First-principles data

Compound, Space group, System, experiment, Functional, Remark, Result
Ni₂Cu₅(100) surface, "C2/m, #12", 12.3 Å slab, -, r2SCAN, -, density of states within about 0.2 eV of the Fermi level 0.571 states/eV per atom
full-Heusler LiPd₂Ge, -, "neutral Pd_Ge, 32-atom simulation cell", -, r2SCAN, -, density of states within about 0.4 eV of the Fermi level 0.420 states/eV per atom
Sn2S2SeTe, P3m1, "neutral Se vacancy, 24-atom cell, from the pure elements", -, vdW-DF-C09, doubtful: it includes the strain energy of another functional's geometry, formation energy 1.49 eV
ordered Ge₀.₅Si₀.₅O₂, "P2₁/c, #14", -, -, PBE, -, volume 8.9 Å³ per atom
HfSSe, "P3m1, #156", "vanadium replacing hafnium, substitution level 1/9", -, PBE+D3(BJ), doubtful, net spin moment of the cell 1.095 μB; largest spin moment on one atom 1.186 μB
chalcopyrite ZnSnAs₂, -, -, "band gap = 0.73 eV (chalcopyrite, 300 K)", HSE06, -, calculated band gap 0.71 eV
InAl₃N₂AsP, "Pm, #6", -, -, PET-MAD-S 1.6 (machine-learned potential), -, energy of mixing from InAl3N2P2 and InAl3N2As2 in the Pm structure 1.800 meV/atom
Ge₆SiC, "P3m1, #156", "B_Ge (site 3 of 6), substitution level 1/24", -, rev-vdW-DF2, doubtful: it includes the strain energy of another functional's geometry, substitution energy 0.25 eV
ScIr3, -, "(111) film, about 9 Å thick", -, PBEsol, -, lattice constant a 5.509 Å; mean distance to the nearest neighbour 2.710 Å; height between the outermost atoms 6.890 Å
PbBrI, "R3m, #160", "nanosheet, 3L", -, vdW-DF-cx, doubtful, ionization energy 6.29 eV
In₃GaSe₃S, "P3m1, #156", "neutral V_In (next to 1 In and 3 Se), 32-atom simulation cell", -, r2SCAN+D3(BJ), -, calculated widest gap near the Fermi level 0.444 eV; calculated gap between filled and empty levels 0.000 eV
KFe₂As₂(101) surface, "I4/mmm, #139", 7.1 Å slab, -, PBEsol, -, surface energy 1.04 J/m²
WMo₃S₅Se₃, "Cm, #8", "neutral V_S (site 2 of 5), relative to the pure elements, supercell of 24 atoms", -, PBE+D3(BJ), -, formation energy 3.48 eV
2H-MoTe₂, -, "Br_Te, substitution level 1/16", -, rev-vdW-DF2, -, substitution energy 0.15 eV
wolframite InNbO₄(001) surface, -, 10.4 Å slab, -, SevenNet-l3i5+D3(BJ) (machine-learned potential), -, surface energy 1.39 J/m²
TiIrSi₂, -, "thin film exposing the (100) face, roughly 8 angstroms thick, using the ordered phase's crystallographic axes, outermost iridium atoms replaced by cobalt", -, PBEsol, -, mean distance to the nearest neighbour 2.368 Å; height between the outermost atoms 6.118 Å; distance from a replaced site to the nearest atom of the rest of the film 2.195 Å